Computed values

We ran GGA-PBE on Ta₃Mo₃N₄ (space group P4mm, no. 99) (+1% uniaxial deformation along [110]) and found that its min. optical phonon freq. at Γ (imag. as negative) is 71.09 cm^-1.

When Ni₄CuAl₅ (space group P6̄m2, no. 187) is calculated with MACE-MPA-0 (machine-learned potential), the min. optical phonon freq. at Γ (imag. as negative) is 61.17 cm^-1.

When ordered ScIn₀.₅Al₀.₅O₃ (space group R3, no. 146) is calculated with SevenNet-l3i5 (machine-learned potential), the min. optical phonon freq. at Γ (imag. as negative) is 158.8 cm^-1.

We ran GGA-PBEsol on ScBAlN₃ (space group P3m1, no. 156) and found that its min. optical phonon freq. at Γ (imag. as negative) is -524.4 cm^-1.

We ran GGA-PBE on MgCuO2 (space group P-6m2) and found that its min. optical phonon freq. at Γ (imag. as negative) is 213.9 cm^-1.

We ran GGA-PBEsol on InGaAl2N4 (space group P-42m) and found that its min. optical phonon freq. at Γ (imag. as negative) is 152.9 cm^-1, its mean high-frequency relative permittivity is 5.717 and its n_avg (long-wavelength limit, mean over directions) is 2.391.

We ran PET-OMAD-S (machine-learned potential) on ordered Cd₀.₅Zn₀.₅Se₀.₇₅Te₀.₂₅ (space group Pm, no. 6) and found that its min. optical phonon freq. at Γ (imag. as negative) is 32.26 cm^-1.

We ran LDA on ordered GaP₀.₂₅As₀.₅Sb₀.₂₅ (space group P3m1, no. 156) and found that its min. optical phonon freq. at Γ (imag. as negative) is 42.28 cm^-1.

When wurtzite Si₀.₅Ge₀.₅ (-2.25% uniaxial deformation along [11̄00]) is calculated with GFN1-xTB (tight binding), the min. optical phonon freq. at Γ (imag. as negative) is 61.39 cm^-1.

When Pb₂Si₃CGe₄ (space group R3m, no. 160) is calculated with PET-MAD-S 1.6 (machine-learned potential), the min. optical phonon freq. at Γ (imag. as negative) is 23.66 cm^-1.

We ran PBE+D3 on Li3Mg (space group Fm-3m) (remark: doubtful) and found that its min. optical phonon freq. at Γ (imag. as negative) is 116.2 cm^-1.

We ran GGA-PBEsol on VCoSi (space group F4̄3m, no. 216) (-3% biaxial strain parallel to (001), zero out-of-plane strain) and found that its min. optical phonon freq. at Γ (imag. as negative) is 328.8 cm^-1.